Calculated properties

When S on O's site next to Zr on Hf's site in monoclinic HfO2 (P21/c) (charge -1, spin 1/2, on the O site with 3 Hf at a mean 2.08 Å, about C1 symmetry, nucleus: O with 3 Hf at 2.13 to 2.25 Å and 1 Zr at 2.18 Å, 2.18 Å from the atom with the most spin) is calculated with r2SCAN on HSE06 geometries (remark: in a test radical the isotropic part was over 25% off the all-electron value), the a_iso(¹⁷O) is -3.22 MHz and the anisotropic ¹⁷O hyperfine coupling constant b (A∥ = a + 2b) is -5.90 MHz.

We ran r2SCAN on HSE06 geometries on a Ca substitutional on Al complexed with a Ge substitutional on Al in α-Al2O3 (R-3c) (charge -1, spin 1/2, about C3 symmetry, nucleus: O with 3 Al at 1.82 to 1.94 Å and 1 Ge at 2.05 Å, 2.05 Å from the atom with the most spin, mean of 3 alike) (remark: this charge is never the stable one; in a test radical the isotropic part was over 25% off the all-electron value) and found that its a_iso(¹⁷O) is -134 MHz and its anisotropic ¹⁷O hyperfine coupling constant b (A∥ = a + 2b) is -19.0 MHz.